First-principles data

r²SCAN+rVV10 on rescaled r²SCAN geometries predicts that Cl bound to the W vacancy in WC (tungsten carbide) (#187) (Cl next to 5 W and 5 C, host C displaced off the lattice sites, including the vacancy's formation, Cl taken from HCl with release of H2, removed W referred to the pure element) (remark: not checked against measurements) has a solution energy (without zero-point energy) of 9.28 eV and a solution energy (with zero-point energy from r2SCAN) of 9.30 eV.
r²SCAN+rVV10 on rescaled r²SCAN geometries gives Ar bound to the Ti vacancy in Ti5Si3 (pentatitanium trisilicide) (#193) (the lowest of the inequivalent Ti sites, Ar next to 5 Ti and 3 Si, including the vacancy's formation, Ar taken from Ar gas, removed Ti referred to the pure element) (remark: not checked against measurements) a solution energy (without zero-point energy) of 6.77 eV and a solution energy (with zero-point energy from r2SCAN) of 6.80 eV.
PBEsol on rescaled r²SCAN geometries gives interstitial C in MoN (molybdenum mononitride) (#62) (most stable site, C taken from diamond) (remark: not checked against measurements; the defect's cell may have distorted, which slightly raises its energy) a solution energy (without zero-point energy) of 3.52 eV.
r2SCAN predicts that Hf on the Al site in V2AlC (vanadium aluminum carbide) (#194) (remark: not checked against measurements) has a solution energy (against bulk Hf and bulk Al) of 0.92 eV.
r2SCAN predicts that Ga on the Pt site in PtAl2 (platinum dialuminide) (#225) (remark: not checked against measurements) has a solution energy (against bulk Ga and bulk Pt) of 2.29 eV.
r²SCAN+rVV10 on r²SCAN geometries predicts that a single interstitial In atom in a-TiO2 (charge +3, Fermi level at mid-gap, mean over cells' lowest sites) (remark: not checked against measurements; a learned potential made the glass) has a solution energy (against bulk In) of -3.47 eV and a solution energy (against a free In atom) of -6.12 eV.
r2SCAN gives F bound to the Si vacancy in CoSi2 (cobalt disilicide) (#225) (F next to 1 Si and 2 Co, including the vacancy's formation, F taken from HF with release of H2, removed Si referred to the pure element) (remark: not checked against measurements) a solution energy (without zero-point energy) of 3.30 eV and a solution energy (with zero-point energy) of 3.24 eV.
RPBE on rescaled r²SCAN geometries gives interstitial B in Ta2N (ditantalum nitride) (#162) (most stable site, B taken from B2H6 with release of H2) (remark: not checked against measurements; the lowest interstitial has a host atom off its site, which may take a high barrier to reach; in the undisturbed crystal it would dissolve less, bind to vacancies more strongly and perhaps move faster) a solution energy (without zero-point energy) of 0.31 eV and a solution energy (with zero-point energy from r2SCAN) of 0.02 eV.
RPBE on r²SCAN geometries predicts that Ir on Al's site in OsAl (Pm-3m) (rich limits set by the pure elements or spontaneous vacancies, ignoring other compounds) (remark: not checked against measurements) has a solution energy (Os-rich, Ir from bulk Ir) of 1.24 eV and a solution energy (Al-rich, Ir from bulk Ir) of 1.97 eV.
DD-PBE0 on r²SCAN geometries gives a single interstitial In atom in a-LaAlO3 (charge +2, Fermi level at mid-gap, mean over cells' lowest sites) (remark: not checked against measurements; a learned potential made the glass) a solution energy (against a free In atom) of -0.99 eV.
PBEsol on r²SCAN geometries predicts that interstitial Ag in a-SiCN:H with 39 at.% H (charge +1, Fermi level at mid-gap, mean over cells' lowest sites) (remark: not checked against measurements; the glass is a bond-switching model; the glass settled further in some cells) has a solution energy (against bulk Ag) of 2.15 eV and a solution energy (against a free Ag atom) of -0.94 eV.
RPBE on r²SCAN geometries predicts that a single interstitial Pt atom in a-Ni60Nb40 (relaxed from the largest voids, mean over sites) (remark: not checked against measurements; a learned potential made the glass) has a solution energy (against bulk Pt) of -0.52 eV and a solution energy at the easiest hop's saddle (against bulk Pt) of 0.84 eV.